Calculated properties

freestanding HfO2 membrane with (101) faces and 6 cation layers, derived from the tetragonal P42/nmc polymorph, indexed on a 3.6 × 3.6 × 5.2 Å cell, bare, doped with 1 Ta for Hf and 1 N for O per 45 Å² cell, dopants in the middle layers by one-shot HSE06 on r2SCAN+rVV10 orbitals and geometries (remark: not checked against measurements; the doped film is only metastable) -> solution energy (taking up monoclinic TaON and giving off monoclinic HfO2) 0.663 eV per Ta